monoclinic HfO2 [P21/c], interstitial Ni, net spin 0 μB at charge +2 and 1 μB at charge +1 by DD-r2SCAN (remark: a lower electronic state was found; such values missed their lab check) => vertical photoluminescence energy for electron capture at charge +2 2.09 eV, vertical absorption energy for exciting an electron from the defect at charge +1 to the conduction band 4.88 eV
HfZrO4 [Pc], La on Zr's site, net spin 2 μB at charge +1 and 1 μB at charge 0 by DD-r2SCAN (remark: the same atoms are lower as another defect; such values missed their lab check) => vertical photoluminescence energy for electron capture at charge +1 4.04 eV
4H-SiC [P63mc], S on C's site next to interstitial N, on the hexagonal site of C, net spin 1 μB at charge 0 and 0 μB at charge -1, in a metastable form at charge 0 by DFT-r2SCAN (remark: one charge is never the lowest (negative U); such energies were too low in their lab check) => vertical photoluminescence energy for electron capture at charge 0 0.81 eV, vertical absorption energy for exciting an electron from the defect at charge -1 to the conduction band 1.88 eV, vertical luminescence energy for valence-band hole capture, initial defect charge -1 0.73 eV, vertical optical ionization energy, hole to the valence band, initial charge state 0 1.79 eV
β-N4Si3 [P63/m], hafnium-oxygen pair (Hf_{Si}–O_{i}), M_tot = 0 μ_B at q = 0, M_tot = 1 μ_B at q = -1 by DFT-HSE06 (remark: a lower electronic state was found; one charge is never the lowest (negative U); such energies were too low in their lab check) => vertical photoluminescence energy for electron capture at charge 0 0.21 eV, vertical optical ionization energy, hole to the valence band, initial charge state 0 5.56 eV
diamond cubic Si [Fd-3m], Al on Si's site next to interstitial Si, net spin 1 μB at charge +2 and 0 μB at charge +1 by HISS (remark: it has rearranged away from the named sites; such values missed their lab check) => vertical photoluminescence energy for electron capture at charge +2 1.00 eV, vertical absorption energy for exciting an electron from the defect at charge +1 to the conduction band 1.02 eV, vertical luminescence energy for valence-band hole capture, initial defect charge +1 0.40 eV, vertical optical ionization energy, hole to the valence band, initial charge state +2 0.42 eV
monoclinic O2Zr [P21/c], interstitial zirconium, M_tot = 1 μ_B at q = +3, M_tot = 0 μ_B at q = +2 by DD-r2SCAN (remark: the host also self-traps holes; such values missed their lab check) => vertical luminescence energy for valence-band hole capture, initial defect charge +2 3.32 eV, vertical optical ionization energy, hole to the valence band, initial charge state +3 4.88 eV
α-GaN, aluminum-vacancy pair (Al_{Ga}–V_{N}), M_tot = 1 μ_B at q = +2, M_tot = 0 μ_B at q = +1 by DFT-r2SCAN (remark: one charge is never the lowest (negative U); the pair isn't bound at some charges; one charge would lose its carrier to a band; such energies were too low in their lab check) => vertical photoluminescence energy for electron capture at charge +2 1.56 eV, vertical optical ionization energy, hole to the valence band, initial charge state +2 0.80 eV
rutile (O2Ti), platinum on the titanium site, M_tot = 1 μ_B at q = -1, M_tot = 0 μ_B at q = -2 by DFT-HSE06 (remark: the spin is unsure; depends on the cell's size; the host also self-traps holes; such energies were too low in their lab check) => vertical luminescence energy for valence-band hole capture, initial defect charge -2 2.67 eV